Formula & Space group & System & Method & Remark & Result \\
\hline
ordered MnSe0.5Te0.5 & P3m1 & - & HSE06 & not the ground state & net magnetic moment μ 2.50 Bohr magnetons per atom \\
AsSb2Te4 & R-3m & - & LDA & - & heat of formation -0.03 eV/atom \\
Al4CO4 (aluminium tetraoxycarbide) & Cmc2_1 & shear strain of +2.25% between the [010] and [100] directions & PBEsol & - & calculated direct band gap 3.880 eV \\
Nb2Fe3Sn2 & R3m & - & BEEF-vdW & - & CBM effective mass 0.39 m₀ \\